DFT results

monoclinic HfO2, vacancy-La pair (V_O–La_Hf), charge +2, spin 1/2, on the O site with 3 Hf at a mean 2.08 Å, about C1 symmetry, nucleus: Hf with 7 O at 2.03 to 2.59 Å, 2.59 Å from the atom with the most spin by r2SCAN on HSE06 geometries (remark: the isotropic part lacks core polarization) → isotropic ¹⁷⁷Hf hyperfine coupling a -4.26 MHz, axial ¹⁷⁷Hf hyperfine coupling b (A∥ = a + 2b) 0.15 MHz
F⁺ fragment ion production via e⁻ + RuF3Cl → RuF2Cl + F⁺ + 2e⁻ in the gas phase by PBE0-D3(BJ)//ωB97X-D3(BJ) (remark: not checked against measurements; a ground state's spin is unsure) → thermochemical threshold energy at 0 K 20.56 eV
amorphous In-Ga-Zn oxide (In:Ga:Zn = 4:1:1), Zn atom (bonded to 5 O; to 4 O without the defect; 3.11 Å from the defect) at interstitial H (charge -1; as H on metal; nearest metals In at 1.8 Å, In at 1.9 Å, Zn at 3.1 Å, In at 3.3 Å and Ga at 3.3 Å) by r2SCAN (remark: such values missed their lab check; a learned potential made the glass; usually not the lowest form at this charge) → quadrupole coupling C_Q of ⁶⁷Zn 33.5 MHz, field-gradient asymmetry η 0.35
amorphous Ta2O5 with 4.7 OH per nm², Mo(C6H6)2 adsorbed, 1.27 nm² cell by transition-state theory on r2SCAN+rVV10 (remark: not checked against measurements; a structure isn't fully relaxed; one patch of a glass that a learned potential made; the slab has a lower form) → Arrhenius activation energy of molecular desorption (250 °C) 1.06 eV, log10 of the prefactor of molecular desorption in s⁻¹ (250 °C) 16.9, log10 of the rate constant of molecular desorption in s⁻¹ (150 °C) 4.2, log10 of the rate constant of molecular desorption in s⁻¹ (250 °C) 6.6, log10 of the rate constant of molecular desorption in s⁻¹ (350 °C) 8.2, log10 of the rate constant of molecular desorption in s⁻¹ (450 °C) 9.4
CH2CHCH2* → CH2CH* + CH2* on Ni-terminated δ-Ni2Si(100) (lattice parameters b < a < c) by RPBE//rev-vdW-DF2 (remark: not checked against measurements) → reaction energy (each species adsorbed separately) 0.90 eV
partially F-terminated GaN(0001) (three F to every four top Ga atoms) by PBEsol ΔSCF on r2SCAN+rVV10 geometries (remark: its lab check passed, but had no case like this; the slab has an unscreened polarization field) → core-level N 1s binding energy (interior line, about 6 Å deep, from the vacuum level, calibrated to one measured line) 404.34 eV
glassy InGaZnO4, O atom (bonded to 1 Ga and 2 Zn; 3.25 Å from the defect) at an O vacancy (charge +2; the missing O was bonded to 1 In, 1 Ga and 1 Zn; nearest metals In at 2.2 Å, Ga at 2.4 Å, Zn at 2.7 Å, Zn at 2.8 Å and In at 3.2 Å) by r2SCAN (remark: such values missed their lab check; a learned potential made the glass) → quadrupole coupling C_Q of ¹⁷O 4.34 MHz, field-gradient asymmetry η 0.65
SiH3SiHSiH3 on the Ni/Si-terminated NiSi(111) surface at an initial Si adatom coverage of 2.6 nm⁻², 1.16 nm² cell by r2SCAN+rVV10//rev-vdW-DF2 (remark: the same calculation in rev-vdW-DF2 missed its lab check on clean surfaces) → formation energy (against SiH4(g) and H2(g)) -0.87 eV, change in adsorption energy from the clean surface (positive if weaker) 0.36 eV